DFT results

| compound | symmetry | system | theory | remark | Seebeck coefficient at 600 K (doping 1e+18 per cm³) [μV/K] | Seebeck coefficient at 600 K (doping 1e+19 per cm³) [μV/K] | Seebeck coefficient at 600 K (doping 1e+20 per cm³) [μV/K] | Seebeck coefficient at 600 K (doping 1e+21 per cm³) [μV/K] |
|---|---|---|---|---|---|---|---|---|
| Li2C6H4O8S2·2H2O | P-1, triclinic | valence-band holes | HSE06 with spin–orbit coupling | The holes are so heavy that they may hop rather than move in bands, which the calculation assumes | 760 | 562 | 363 | 156 |
| AgZnPS4 | I-4, tetragonal | valence-band holes | r²SCAN with spin–orbit coupling | - | 730 | 532 | 338 | 168 |
| Al5P3Se3 | Pmm2, orthorhombic | valence-band holes | r²SCAN with spin–orbit coupling | - | 627 | 429 | 233 | 58 |
| lanthanum ditelluride (LaTe2) | Pma2, orthorhombic | electrons in the conduction band | HSE06 with spin–orbit coupling | - | 105 | 99 | 1 | -64 |